- Σ9 (114) twin boundary in B20 CoSi: r2SCAN (remark: not checked against measurements) work of cohesion of the perfect crystal across the grain-boundary planes 4.55 J/m²